DFT results

With WC, we obtain for Ir$_9$TiHf$_2$ in P-3m1 (remark: doubtful: it includes the strain energy of another functional's geometry) an energy of mixing from TiIr3 and HfIr3 in the Pm-3m structure of 9.349 meV/atom.